Calculated properties

CsRbAu2Cl2F4 (Cm); GGA-PBEsol; volume per atom: 25.7 A^3/atom
orthorhombic PdRb<sub>2</sub>F<sub>2</sub>Cl<sub>2</sub> (Pmm2); optB88-vdW; volume per atom: 25.4 A^3/atom